{"compound": "β-TaNO", "space_group": "P21/c", "system": "+1.6% biaxial strain in the (010) plane, other dimensions held", "method": "r2SCAN", "avg. NN distance rNN [angstrom]": 2.030, "shortest center-to-vertex distance in the O coordination polyhedron [angstrom]": 2.014, "maximum distance from O to its first-shell neighbors [angstrom]": 2.181}
{"compound": "CuCa2O3", "space_group": "No. 71", "system": "using the Sr2CuO3 cell parameters", "method": "r2SCAN", "avg. NN distance rNN [angstrom]": 2.136, "avg. NN distance at the Ca site (7 neighbors) [angstrom]": 2.592}
{"compound": "Nb5W2", "space_group": "No. 166", "system": "using the Ta2Nb5 cell parameters", "method": "r2SCAN", "avg. NN distance rNN [angstrom]": 2.802, "avg. NN distance at the W site (8 neighbors) [angstrom]": 2.848}
{"compound": "HgCu2SiS4", "space_group": "No. 7", "system": "+1.5% [001]/[010] shear strain", "method": "HSE06", "avg. NN distance rNN [angstrom]": 2.235, "shortest center-to-vertex distance in the Hg coordination polyhedron [angstrom]": 2.531, "maximum distance from Hg to its first-shell neighbors [angstrom]": 2.561}
{"compound": "CdCa2IBr5", "space_group": "No. 8", "system": "+2.4% strain along [010], no Poisson relaxation", "method": "r2SCAN+D3(BJ)", "avg. NN distance rNN [angstrom]": 2.871, "shortest center-to-vertex distance in the Cd coordination polyhedron [angstrom]": 2.826, "maximum distance from Cd to its first-shell neighbors [angstrom]": 2.973}
{"compound": "AuPO4", "space_group": "No. 82", "system": "using the AuAsO4 cell parameters", "method": "HSE06", "avg. NN distance rNN [angstrom]": 1.619, "avg. NN distance at the P site (4 neighbors) [angstrom]": 1.545}
{"compound": "AuSi", "space_group": "No. 71", "system": "using the CuSi cell parameters", "method": "r2SCAN", "avg. NN distance rNN [angstrom]": 2.294, "avg. NN distance at the Au site (11 neighbors) [angstrom]": 2.671}
{"compound": "Cd4HgS3Te2", "space_group": "R3m", "system": "+4.5% shear strain between [11-20] and [1-100]", "method": "r2SCAN", "avg. NN distance rNN [angstrom]": 2.625, "shortest center-to-vertex distance in the S coordination polyhedron [angstrom]": 2.532, "maximum distance from S to its first-shell neighbors [angstrom]": 2.625}
{"compound": "Si2Ge3C", "space_group": "No. 44", "system": "+2.25% [010]/[100] shear strain", "method": "r2SCAN", "avg. NN distance rNN [angstrom]": 2.140, "shortest center-to-vertex distance in the Si coordination polyhedron [angstrom]": 2.353, "maximum distance from Si to its first-shell neighbors [angstrom]": 2.398}
{"compound": "CrNb6", "space_group": "No. 12", "system": "+1% strain along [100], no Poisson relaxation", "method": "r2SCAN", "avg. NN distance rNN [angstrom]": 2.739, "shortest center-to-vertex distance in the Nb coordination polyhedron [angstrom]": 2.703, "maximum distance from Nb to its first-shell neighbors [angstrom]": 3.386}
{"compound": "beta-GaS", "space_group": "No. 194", "system": "+2.4% [1-100]/[0001] shear strain", "method": "HSE06+D3", "avg. NN distance rNN [angstrom]": 2.327, "shortest center-to-vertex distance in the Ga coordination polyhedron [angstrom]": 2.327, "maximum distance from Ga to its first-shell neighbors [angstrom]": 2.455}
{"compound": "α-Zn2V2O7", "space_group": "C2/c", "system": "+2.25% shear strain between [010] and [100]", "method": "r2SCAN", "avg. NN distance rNN [angstrom]": 1.741, "shortest center-to-vertex distance in the Zn coordination polyhedron [angstrom]": 1.937, "maximum distance from Zn to its first-shell neighbors [angstrom]": 2.101}
{"compound": "LaN", "space_group": "Fddd", "system": "on the lattice of LaO", "method": "PBEsol", "avg. NN distance rNN [angstrom]": 2.315, "avg. NN distance at the N site (4 neighbors) [angstrom]": 2.345}
{"compound": "Li6S2Se", "space_group": "No. 139", "system": "+1.5% biaxial strain parallel to (001), zero out-of-plane strain", "method": "r2SCAN", "avg. NN distance rNN [angstrom]": 2.520, "shortest center-to-vertex distance in the S coordination polyhedron [angstrom]": 2.511, "maximum distance from S to its first-shell neighbors [angstrom]": 2.515}
{"compound": "A15 Nb3Si", "space_group": "No. 223", "system": "+3% biaxial strain parallel to (001), zero out-of-plane strain", "method": "r2SCAN", "avg. NN distance rNN [angstrom]": 2.644, "shortest center-to-vertex distance in the Si coordination polyhedron [angstrom]": 2.879, "maximum distance from Si to its first-shell neighbors [angstrom]": 2.924}
{"compound": "WHfAg2O6", "space_group": "No. 148", "system": "using the Na2HfWO6 cell parameters", "method": "r2SCAN", "avg. NN distance rNN [angstrom]": 2.023, "avg. NN distance at the Ag site (3 neighbors) [angstrom]": 2.380}
{"compound": "TiKF5", "space_group": "No. 71", "system": "using the KZrF5 cell parameters", "method": "r2SCAN", "avg. NN distance rNN [angstrom]": 2.000, "avg. NN distance at the Ti site (6 neighbors) [angstrom]": 1.923}
{"compound": "SnAgAuPd2", "space_group": "No. 156", "system": "using the Pd2AuInSn cell parameters", "method": "r2SCAN", "avg. NN distance rNN [angstrom]": 2.716, "avg. NN distance at the Ag site (8 neighbors) [angstrom]": 2.892}
{"compound": "Ga5ZnNb2", "space_group": "No. 65", "system": "using the Hf2ZnGa5 cell parameters", "method": "PBEsol", "avg. NN distance rNN [angstrom]": 2.715, "avg. NN distance at the Nb site (12 neighbors) [angstrom]": 2.869}
{"compound": "InGaPBi", "space_group": "P3m1", "system": "on the lattice of InGaPSb", "method": "r2SCAN", "avg. NN distance rNN [angstrom]": 2.476, "avg. NN distance at the Bi site (4 neighbors) [angstrom]": 2.701}
{"compound": "TaCrN", "space_group": "P4/nmm", "system": "on the lattice of ZrCrN", "method": "r2SCAN", "avg. NN distance rNN [angstrom]": 2.123, "avg. NN distance at the Ta site (5 neighbors) [angstrom]": 2.257}
{"compound": "NbZrGe2As2", "space_group": "P4mm", "system": "on the lattice of HfZrGe2As2", "method": "PBEsol", "avg. NN distance rNN [angstrom]": 2.710, "avg. NN distance at the Nb site (9 neighbors) [angstrom]": 2.779}
{"compound": "InS", "space_group": "R-3m", "system": "+3% shear strain between [11-20] and [0001]", "method": "HSE06+D3", "avg. NN distance rNN [angstrom]": 2.516, "shortest center-to-vertex distance in the S coordination polyhedron [angstrom]": 2.516, "maximum distance from S to its first-shell neighbors [angstrom]": 2.517}
{"compound": "GeIn4STe6", "space_group": "No. 164", "system": "using the GeSc4STe6 cell parameters", "method": "r2SCAN+rVV10", "avg. NN distance rNN [angstrom]": 2.845, "avg. NN distance at the In site (6 neighbors) [angstrom]": 2.909}
{"compound": "delafossite CoPdO2", "system": "+2.4% biaxial strain parallel to (0001), zero out-of-plane strain", "method": "r2SCAN", "avg. NN distance rNN [angstrom]": 1.943, "shortest center-to-vertex distance in the O coordination polyhedron [angstrom]": 1.919, "maximum distance from O to its first-shell neighbors [angstrom]": 2.014}
{"compound": "Mg3Au2Ag", "space_group": "P4/mmm", "system": "on the lattice of Mg3Ir2Ag", "method": "r2SCAN", "avg. NN distance rNN [angstrom]": 2.726, "avg. NN distance at the Au site (14 neighbors) [angstrom]": 2.910}
{"compound": "Ga2MoWO8F2", "space_group": "P-4m2", "system": "+1.6% uniaxial strain along [100], other dimensions held", "method": "HSE06", "avg. NN distance rNN [angstrom]": 1.809, "shortest center-to-vertex distance in the F coordination polyhedron [angstrom]": 1.935, "maximum distance from F to its first-shell neighbors [angstrom]": 2.104}
{"compound": "Al4GaN2P3", "space_group": "No. 119", "system": "+1.6% biaxial strain parallel to (001), zero out-of-plane strain", "method": "r2SCAN", "avg. NN distance rNN [angstrom]": 2.146, "shortest center-to-vertex distance in the Ga coordination polyhedron [angstrom]": 2.316, "maximum distance from Ga to its first-shell neighbors [angstrom]": 2.316}
{"compound": "ScTiW4", "space_group": "F-43m", "system": "on the lattice of ScTiFe4", "method": "r2SCAN", "avg. NN distance rNN [angstrom]": 2.597, "avg. NN distance at the W site (6 neighbors) [angstrom]": 2.456}
{"compound": "PtSn2Se6", "space_group": "No. 162", "system": "+1.5% biaxial strain parallel to (0001), zero out-of-plane strain", "method": "r2SCAN+rVV10", "avg. NN distance rNN [angstrom]": 2.570, "shortest center-to-vertex distance in the Pt coordination polyhedron [angstrom]": 2.525, "maximum distance from Pt to its first-shell neighbors [angstrom]": 2.525}
{"compound": "Al3BN2P2", "space_group": "No. 115", "system": "+2.4% biaxial strain parallel to (001), zero out-of-plane strain", "method": "HSE06", "avg. NN distance rNN [angstrom]": 1.988, "shortest center-to-vertex distance in the Al coordination polyhedron [angstrom]": 1.956, "maximum distance from Al to its first-shell neighbors [angstrom]": 1.976}
{"compound": "InAl2P3", "space_group": "P3m1", "system": "+1% biaxial strain in the (0001) plane, other dimensions held", "method": "r2SCAN", "avg. NN distance rNN [angstrom]": 2.402, "shortest center-to-vertex distance in the Al coordination polyhedron [angstrom]": 2.359, "maximum distance from Al to its first-shell neighbors [angstrom]": 2.429}